{"formula": "vacant O site near the boundary between non-crystalline Al₂O₃ and non-crystalline SiO₂", "case": "layer: amorphous SiO₂, distance from interface 1: 1.7 Å, bonded atoms: 2 Si", "xc": "HISS", "remark": "one site in one model; a metastable level in HSE06; the same calculation in HSE06 missed its lab check", "defect level (+1/0) above E_V of a-Al₂O₃ [eV]": 3.07}